* caesium telluride (P-62m): DFT-HSE06 calculated least direct gap 2.31 eV [experimental value: Cs2Te (Pnma): band gap = 3.3 eV]
* Lu3O3(BO3) (P63/m): DFT-PBE volume 14 Å³ per atom
* BaMo6Se2S6 (R-3): DFT-PBE formation energy -0.8 eV per atom
* LuTaTc2 (P4/mmm): DFT-r2SCAN density 13.22 g/cm³, cohesive energy 6.44 eV/atom, states at Fermi level 0.78 per eV per atom
* lithium barium phosphate (P63): an optimally tuned hybrid (PBE-based, with a spin-orbit correction) calculated excess of the least direct gap over the band gap, by the optimally tuned hybrid 0.16 eV
* HgTiO3 (R-3): DFT-r2SCAN calculated band gap 2.0 eV
* ZnAl2SnN4 (I-42m): DFT-r2SCAN volume 12 Å³ per atom
* KLiMoO4 (P63): r2SCANh net magnetic moment 0.0 μB per atom
* Ra2BiO4 (I4/mmm): DFT-r2SCAN density 8.92 g/cm³, energy above competing phases -12 meV/atom, cohesive energy 4.50 eV/atom, states at Fermi level 0.11 per eV per atom
* calcium copper oxychloride (I4/mmm): DFT-HSE06 formation energy -2.2 eV per atom
* Tl4(CO3)F2 (Cm): DFT-r2SCAN formation energy -1.4 eV per atom
* TaCo2B4 (P42/mmc): DFT-r2SCAN formation energy -0.5 eV per atom
* Yb3SbN (Pm-3m): DFT-r2SCAN density 10.06 g/cm³, cohesive energy 4.00 eV/atom, states at Fermi level 0.81 per eV per atom
* KInSn2 (C2221): DFT-r2SCAN volume 32 Å³ per atom
* Ba2Zn3In (Cm): DFT-r2SCAN formation energy -0.3 eV per atom
* In2Se2S (R3m): DFT-HSE06 calculated least direct gap 1.62 eV
* BeAlCrO4 (C2/m): DFT-PBE volume 9 Å³ per atom
* Ir3Ge7 (Im-3m), spin polarization neglected: DFT-r2SCAN density 10.93 g/cm³, cohesive energy 5.08 eV/atom, states at Fermi level 0.066 per eV per atom
* Gd2CdS4 (Fd-3m): DFT-PBE volume 26 Å³ per atom
* CsLa3O4F2 (P-3m1): DFT-HSE06 calculated band gap 4.4 eV
* Dy3RuAl3Si2 (P-62m): DFT-PBE volume 19 Å³ per atom
* Na3TaS4 (Cmc21): DFT-PBE volume 24 Å³ per atom
* KNa5O3 (R-3m): r2SCAN+rVV10 formation energy -1.3 eV per atom
* Mn6GaGe (I-4m2): DFT-r2SCAN volume 14 Å³ per atom